Calculated properties

At the r2SCAN level, TaMoS4 (P3m1) (wavelength: 633, thickness: 10) shows a least plasma energy over polarisations of 0.29 eV, a width of the clear window above the lowest plasmon of 0.00 eV, a reflectance at 633 nm of 29 %, a plasmonic quality −ε1/ε2 at 633 nm of 0.00, a lightness L* of 62 and a redness a* of 2.
At the PBEsol level, pyrite-type rhodium diselenide shows a logarithmic mean energy of the phonons that couple of 13.7 meV, a London penetration depth without defects of 68 nm, a coherence length without defects of 26 nm, a spread of the superconducting gap over the Fermi surface of 73 % and a product of λ and the phonons' mean square energy of 267 meV².